Simulation summary

Formula, Space group, Case, Theory, Typical distance from Sb to the nearest Sb [Å], Typical distance from Sb to the nearest Mo [Å], Typical distance from Mo to the nearest Mo [Å]
Mo, Im-3m, "Sb randomly substituted for Mo, concentration of 3.0 per 100 host sites", DFT (PBEsol), 5.30, 2.76, 2.68